crystal	symmetry	theory	electron effective mass m* [mₑ]
orthorhombic SrAg₂Te₂ (strontium silver telluride)	Pnma	r2SCAN+rVV10	0.34
triclinic C₆H₈FeN₄O₃	P1̄	r2SCAN+rVV10	22.00
tetragonal Be₂SeS	I4̄2d	r²SCAN	0.37
orthorhombic Sr₇GeN₆	Pbcn	r²SCAN	0.32
GaAlTeO6	P42nm	r²SCAN	0.36
tetragonal Sn₄GeTe₅	I4	r2SCAN+rVV10	0.19
monoclinic C₁₂H₁₄Cl₂	P2₁/c	r2SCAN+rVV10	1.40
monoclinic Zn₃AsAt₃	Pm	r2SCAN+rVV10	0.12
CsRe3S4Br2	P21/c	r2SCAN+rVV10	1.90
triclinic C₁₀H₁₄N₃O₈P	P1̄	r2SCAN+rVV10	43.00
Ca2LaNbO6	Pc	r²SCAN	1.90
monoclinic NaTl₅I₆ (sodium thallium iodide)	C2/m	r2SCAN+rVV10	0.35
Tl2LaNpSe4	P2/m	r2SCAN+rVV10	1.00
K2LaCeO4	P2/m	r2SCAN+U	0.88
monoclinic Pb₂PuO₅ (lead plutonium oxide)	C2/m	r²SCAN	6.40
Ge4Te9	Pca21	r2SCAN+rVV10	0.80
tetragonal Ra₂NiF₆ (radium nickel fluoride)	I4/mmm	r2SCAN+U	7.10
monoclinic Rb₂WBr₆ (rubidium tungsten bromide)	C2/m	r2SCAN+U+rVV10	4.40
monoclinic C₁₀H₁₆O₂	Cc	r2SCAN+rVV10	11.00
orthorhombic CsTb₂Ag₃Te₅ (cesium terbium silver telluride)	Cmcm	r2SCAN+rVV10	0.55
RbFeMo2O8	P-3	r2SCAN+U	3.80
monoclinic Tl₃U₂VS₆ (thallium uranium vanadium sulfide)	C2/m	r²SCAN	2.40
cubic Na₁₀SrSi₁₂ (sodium strontium silicide)	I4̄3m	r²SCAN	0.63
orthorhombic NaMgIrO₄ (sodium magnesium iridium oxide)	Imma	r²SCAN	11.00